Computed values

Q: What does TASK give for As1 Cu1 O4 Tl2 (space group P21)?
A: The computed largest energy gap near the Fermi level is 2.685 eV and the computed gap between the highest occupied and lowest unoccupied levels is 2.685 eV.

Task: estimate the PBEsol result for V2Pd5 (space group C2/c).
Answer: smallest interatomic separation 2.595 Å

Q: What does optB88-vdW give for the Sn_As defect in As1 P3 (space group Cm) (substitution level 1/12) (remark: doubtful: it includes the strain energy of another functional's geometry)?
A: The substitution energy E_sub is 0.23 eV.

Task: estimate the r²SCAN result for a (1 0 0)-oriented Co5 Ir1 Ni1 surface (space group I4mm) (3.8 Å slab).
Answer: N(E) within ~0.2 eV of E_F 0.907 states/eV per atom, degree of spin polarisation around E_F -59.22 % and highest spin magnetic moment among all atomic sites 2.132 μB

Task: estimate the r²SCAN result for the (110) surface of Ti2Ru3Al (space group P4/mmm) (8.6 Å film).
Answer: work function φ 4.59 eV

Task: estimate the HISS+SOC result for the (010) surface of Pb4S3Se (space group P21/m) (10.5 Å film).
Answer: valence band maximum below the vacuum level 5.12 eV

Q: What does HSE06+SOC give for the Se_S defect (site 5 of 6) in Cd2 S3 Zn1 (space group Cm) (substitution level 1/18)?
A: The computed largest energy gap near the Fermi level is 2.432 eV and the computed gap between the highest occupied and lowest unoccupied levels is 2.432 eV.

Task: estimate the LDA result for a (1 0 0)-oriented Ba3 Sn2 surface (space group P43212) (13.1 Å slab) (remark: doubtful: it includes the strain energy of another functional's geometry).
Answer: specific surface energy 0.63 J/m^2

Q: What does HSE06 give for the S_N defect (site 1 of 5) in C2 N5 Nb4 Ta3 (space group P3m1) (doped with 20% sulfur)?
A: The N(E) within ~0.4 eV of E_F is 0.275 states/eV per atom.

Task: estimate the MGGAC result for Ir1 Mn1 Sn1 Ti1 (space group F-43m).
Answer: CBM effective mass 0.64 m0

Q: What does LDA give for a (0001)-oriented Co2 Ga2 Sn1 surface (space group P-3m1) (4.9 Å slab)?
A: The N(E) within ~0.2 eV of E_F is 0.679 states/eV per atom.

Q: What does PBEsol give for the Pb_In defect (site 3 of 3) in In3 N2 P1 (space group Cmc21) (substitution level 1/12)?
A: The substitution energy E_sub is 1.42 eV.

Q: What does HSE06 give for the Nb_W defect (7-fold site) in Mo1 O8 W2 (space group Amm2) (substitution level 1/6)?
A: The substitution energy E_sub is -2.65 eV.

Q: What does MS-PBEl give for a (11-20) film of SrPdSb (about 9 Å thick (on the ordered crystal's own axes), with As for the outermost Sb)?
A: The N(E) within ~0.2 eV of E_F is 0.761 states/eV per atom.

Task: estimate the r2SCAN+rVV10 result for a (1 1 0)-oriented In1 Y8 Zn2 surface (space group C2/m) (14.4 Å slab).
Answer: work function φ 2.91 eV

Q: What does MS-B86bl give for a freestanding sheet of Hf1 Se2 Ta1 Te2 (space group C2/m) (1L) (remark: doubtful)?
A: The N(E) within ~0.2 eV of E_F is 0.496 states/eV per atom.

Task: estimate the LDA result for Cd2TiO4 (space group P4322).
Answer: computed band-gap energy 1.76 eV

Task: estimate the PBEsol+DMFT result for the Sb_Ni defect in Ni1 V3 (space group Pm-3n) (doped with 12.5% antimony).
Answer: maximum long-time d-shell magnetic moment in the paramagnetic phase 0.309 μB and maximum instantaneous local moment of a d shell 1.927 μB

Q: What does PBEsol give for the (110) surface of TiTaWRu (space group P4mm) (4.4 Å film)?
A: The work function φ is 4.59 eV.

Q: What does r²SCAN give for a (1 0 0)-oriented Al4 Cr3 surface (space group I4/mmm) (4.5 Å slab) (remark: doubtful)?
A: The work function φ is 3.85 eV.

Q: What does LDA give for the Pb_Ga defect (site 2 of 2) in Al4 B1 Ga3 N8 (space group Cm) (substitution level 1/12)?
A: The total spin magnetic moment of the cell is 0.994 μB and the highest spin magnetic moment among all atomic sites is 0.343 μB.

Task: estimate the r2SCAN+D3(BJ) result for NbSn3S8 (space group C2/m).
Answer: cell volume per atom 22.5 Å3/atom

Q: What does PBEsol give for a (1 0 0)-oriented C6 Ti1 Zr5 surface (space group C2/m) (20.8 Å slab)?
A: The work function φ is 4.07 eV.

Q: What does PBEsol+SOC give for a thin (001)-oriented layer of Sb2 Sc1 Y1 (roughly 8 Å in thickness, corresponding to a {110} face of the cubic parent)?
A: The N(E) within ~0.2 eV of E_F is 0.274 states/eV per atom.